First-principles data

crystal  case  functional  remark  lg θeq for molecular adsorption at 250 °C, with no reactions considered
a-SiO2 (4.1 OH/nm²)  Mo(C6H6)2 adsorbed, in-plane cell area 1.45 nm², pressure of the gas 10 Pa  transition-state theory on optB88-vdW//r²SCAN+rVV10  not checked against measurements; a structure isn't fully relaxed; one patch of a glass that a learned potential made; the slab has a lower form  -2.3